First-principles data

[r2SCAN] ordered MgAl1.5In1.5 (C222, no. 21): volume = 20.7 Å3/atom
[vdW-DF2] Hg1 Sc2 Se1 Te3 (P1, no. 1): computed lowest direct band-gap energy E_dir = 1.104 eV